Computed values

We ran RPBE on Sb segregant at the Σ3 (112)[1-10] STGB in bcc Mo (0.73 nm² per solute atom) (remark: only its sign in r2SCAN was checked against measurements) and found that its Rice-Wang change in work of separation per solute atom, solute at its most stable site on either fracture surface (negative if embrittling) is -2.77 eV.